Simulation summary

rev-vdW-DF2 with spin-orbit coupling predicts that a 4-layer GaSe slab stacked AbbA BaaB AccA CaaC from bottom to top (atomic planes listed from the bottom, A/B/C for anions and a/b/c for cations) (remark: not checked against measurements) has a layer-projected weight of the conduction band minimum (CBM) on layer 1 from the bottom of 22 %, a layer-projected weight of the conduction band minimum (CBM) on layer 2 from the bottom of 30 %, a layer-projected weight of the conduction band minimum (CBM) on layer 3 from the bottom of 28 % and a layer-projected weight of the conduction band minimum (CBM) on layer 4 from the bottom of 20 %.